First-principles data

[HISS] monoclinic AuAsO3 (space group C2/m), selenium incorporated on the oxygen sublattice (Se(O)) (2-fold site), 1 in 24: calculated max. energy gap near EF = 1.100 eV, calculated occupied-unoccupied gap = 1.100 eV
[r2SCAN] tetragonal Sc2HfIr3(110) surface (space group P4/mmm), 8.8 Å film: surface energy γ = 2.00 J m⁻²
[TM] orthorhombic ZrRhP (space group Pnma), gold incorporated on the rhodium sublattice (Au(Rh)), 1 in 8: D(E) averaged from about 0.4 eV below to about 0.4 eV above EF = 0.411 states/eV per atom
[PBEsol] Sr2CoAuN (space group P4/mmm), neutral Au-on-Sr antisite, 30-atom cell, from the pure elements: defect formation energy = 2.52 eV